- gas-phase reaction e + RuBr → Ru⁺ + Br + 2e: PBE0-D3(BJ)//ωB97X-D3(BJ) (remark: not checked against measurements; includes a large, rough spin-orbit shift; an atom's spin-orbit lowering may be too small) thermodynamic threshold energy at 0 K 10.56 eV
- gaseous Te(SiH3), name: (silyl)tellurium: CCSD(T)//ωB97X-D3(BJ) (remark: not checked against measurements) ionization energy without geometry relaxation 8.69 eV, AIE 8.50 eV, vertical electron affinity 2.28 eV, EA_ad 2.38 eV, anion VDE 2.52 eV
- pair of neutral Kr and Sb atoms in vacuum, lowest state found, E(AB) − E(A) − E(B): scalar-relativistic r²SCAN (remark: not checked against measurements) energy relative to the separated atoms at R = 0.3 Å 10824.8 eV, energy relative to the separated atoms at R = 0.35 Å 7393.4 eV, energy relative to the separated atoms at R = 0.4 Å 5175.9 eV, energy relative to the separated atoms at R = 0.45 Å 3656.5 eV, energy relative to the separated atoms at R = 0.5 Å 2668.5 eV, energy relative to the separated atoms at R = 0.6 Å 1534.5 eV
- tetragonal BaZn2Sn2 in P4/nmm, No. 129, cell and coordinates from the r²SCAN meta-GGA: DFT-PBEsol vF (Fermi-surface average) 9.90 ×10⁵ m/s
- one Mo atom on a free-standing 1H-WSe2 sheet missing one complete WSe_6 trigonal prism, at its landing site: r²SCAN+rVV10 (remark: this method missed its lab check) perpendicular distance from the mid-plane of the sheet 0.46 Å
- amorphous In-Ga-Zn oxide (In:Ga:Zn = 3:1:1), Zn atom (bonded to 4 O; 2.45 Å from the defect) at interstitial H (charge +1; as a hydroxyl; nearest metals Zn at 2.4 Å, In at 2.6 Å, Ga at 2.7 Å, In at 3.1 Å and In at 3.1 Å): HSE06 on r²SCAN geometries (remark: such values missed their lab check; a learned potential made the glass) ⁶⁷Zn quadrupolar coupling constant C_Q -28.5 MHz
- cubic ZnTe (zinc telluride) in F-43m, No. 216, As_Te at the ISF on the (111) plane, charge state -1: HSE06 on r²SCAN geometries (remark: not checked against measurements) dopant segregation energy at the site closest to the fault plane, taken from the side of the polar fault with the lower dopant energy, negative values meaning segregation is favored 0.036 eV, minimum segregation energy over sites near the planar fault, for the side of the polar fault on which the defect has the lower energy, negative if bound to the fault 0.021 eV
- the gas-phase ion-pair formation e⁻ + n-C6H14 → CH3CHCH2CH2CH2CH3⁺ + H⁻ + e⁻, parent molecule: hexane: B2GP-PLYP-D3(BJ)//ωB97X-D3(BJ) (remark: not checked against measurements) thermodynamic threshold energy at 0 K 10.55 eV
- bare β-Si3N4(0001), surface Si atom (bonded to 3 N, and to Cl of the adsorbate; 0.4 Å below the adsorbate-free surface's top heavy atom) beside intact adsorbed SiCl4, coverage 0.67 per nm²: PBEsol ΔSCF on r²SCAN+rVV10 geometries (remark: its lab check passed, but had no case like this; the surface is metastable, as it has a lower form; at best metastable, as a reacted form is lower) Si 2p3/2 core ionization energy (relative to the vacuum level of the surface with no adsorbate, calibrated using one experimental peak) 108.08 eV, Si 2p3/2 binding energy shift relative to the substrate peak 1.36 eV
- (110)_bcc//(111)_fcc Mo/Ir interphase boundary, stack order bottom → top, 14:15 coincidence-lattice match, strained by at most 1.1%, twist angle 11° between consecutive crystals' close-packed rows: RPBE (remark: the same calculation in r2SCAN missed its lab check; an idealized interface) adhesion work of Ir atop Mo 4.43 J/m²
- clean Si(001)-(2×1), reaction Ge2H6(g) → GeH3* + GeH3* (dissociative adsorption; the two halves go to facing atoms of two dimer rows) at whichever two nearby dimer atoms give the lowest path (bare Si and bare Si), in-plane supercell area 2.36 nm²: r²SCAN+rVV10 (remark: not checked against measurements) E_ads of the unreacted molecule (negative = bound) -0.71 eV, reaction energy at the most stable site found, from separated reactants to product -2.57 eV
- Bi atom dissolved interstitially in amorphous Ta36Si14N50, starting positions at the largest voids, after relaxation, mean over sites: RPBE on r²SCAN geometries (remark: the same calculation in r2SCAN missed its lab check; a learned potential made the glass; some hops end in hardly any well; the glass settled further at some sites; other atoms move most in some hops; single hops understate the barrier to diffusion) energy barrier of the most facile single hop 2.07 eV, saddle-point solution energy of the lowest-barrier hop vs. bulk Bi 4.53 eV